Computed values

Rb$_{2}$TlI$_{3}$ [Immm, No. 71], (001) plane strained biaxially by +1.5%, remaining dimensions unchanged by r2SCAN (remark: without LO-TO splitting) -> highest Γ-point phonon frequency 78 cm-1
Pb$_{2}$ZnSe$_{2}$Te [P-3m1, No. 164] by LDA -> cell volume per atom 26 A^3/atom